DFT results

Compound	System	Method	Remark	Result
low-density non-crystalline InGaZnO4 (mass density 4.75 g/cm³)	O atom (bonded to 1 In, 1 Ga and 1 Zn at 1.83 to 2.09 Å), defect-free, melt-quenched sample 3	LAK on r²SCAN geometries	such values missed their lab check; a learned potential made the glass	¹⁷O quadrupolar coupling constant C_Q 4.05 MHz
amorphous In-Ga-Zn oxide (In:Ga:Zn = 4:1:1)	O atom (bonded to 2 In and 1 Ga; to 2 In, 1 Ga and 1 Zn without the defect; 2.82 Å from the defect) at an O vacancy (charge +2; the missing O was bonded to 2 In, 1 Ga and 1 Zn; nearest metals Ga at 2.3 Å, In at 2.3 Å, In at 2.5 Å, Zn at 2.7 Å and In at 3.6 Å)	LAK on r²SCAN geometries	such values missed their lab check; a learned potential made the glass; includes a lasting rearrangement of the glass	¹⁷O quadrupolar coupling constant C_Q 4.38 MHz
amorphous mixed oxide of indium, gallium and zinc in the atomic proportions 1:1:4	O atom (bonded to 1 In and 3 Zn; 2.84 Å from the defect) at an O vacancy (charge +2; the missing O was bonded to 2 In and 2 Zn; nearest metals Zn at 2.4 Å, In at 2.4 Å, In at 2.4 Å, Zn at 2.9 Å and Zn at 3.4 Å)	LAK on r²SCAN geometries	such values missed their lab check; a learned potential made the glass; the sign means little, as η is near 1	¹⁷O quadrupolar coupling constant C_Q 3.13 MHz
Ga2O3 in the amorphous phase	O atom (bonded to 3 Ga; 3.51 Å from the defect) at an O vacancy holding one H (charge +1; as H on metal; the missing O was bonded to 3 Ga; nearest metals Ga at 1.9 Å, Ga at 2.2 Å, Ga at 2.3 Å, Ga at 3.3 Å and Ga at 3.7 Å)	HSE06 on r²SCAN geometries	such values missed their lab check; a learned potential made the glass	¹⁷O quadrupolar coupling constant C_Q 6.49 MHz
amorphous mixed oxide of indium, gallium and zinc in the atomic proportions 2:1:2	O atom (bonded to 2 In and 1 Zn; 3.95 Å from the defect) at an O vacancy (charge +2; the missing O was bonded to 2 In and 1 Zn; nearest metals In at 2.3 Å, In at 2.4 Å, Zn at 2.8 Å, In at 2.8 Å and In at 3.1 Å)	DFT (r2SCAN)	such values missed their lab check; a learned potential made the glass	¹⁷O quadrupolar coupling constant C_Q 3.92 MHz; quadrupolar asymmetry parameter η_Q 0.21
amorphous oxide of In and Ga in the atomic ratio 2:1	O atom (bonded to 1 In and 2 Ga; 2.56 Å from the defect) at interstitial H (charge -1; as a hydroxyl; nearest metals In at 2.5 Å, Ga at 2.5 Å, In at 2.6 Å, In at 2.6 Å and In at 2.9 Å)	DFT (r2SCAN)	such values missed their lab check; a learned potential made the glass; it may ionize in a larger cell; metals trap two of the electrons, and in HSE06 such forms are almost never as stable as charge +1; includes a lasting rearrangement of the glass	¹⁷O quadrupolar coupling constant C_Q 2.57 MHz; quadrupolar asymmetry parameter η_Q 0.46
amorphous oxide of In and Ga in the atomic ratio 1:5	O atom (bonded to 3 Ga; 3.79 Å from the defect) at an O vacancy (charge 0; the missing O was bonded to 3 Ga; nearest metals Ga at 1.5 Å, Ga at 1.8 Å, Ga at 2.1 Å, Ga at 3.2 Å and Ga at 3.5 Å)	DFT (r2SCAN)	such values missed their lab check; a learned potential made the glass	¹⁷O quadrupolar coupling constant C_Q 4.93 MHz; quadrupolar asymmetry parameter η_Q 0.39
amorphous In2O3	O atom (bonded to 4 In; 3.28 Å from the defect) at an O vacancy holding one H (charge +1; as H on metal; the missing O was bonded to 4 In; nearest metals In at 1.8 Å, In at 2.6 Å, In at 2.6 Å, In at 3.6 Å and In at 3.6 Å)	LAK on r²SCAN geometries	such values missed their lab check; a learned potential made the glass; includes a lasting rearrangement of the glass	¹⁷O quadrupolar coupling constant C_Q -1.64 MHz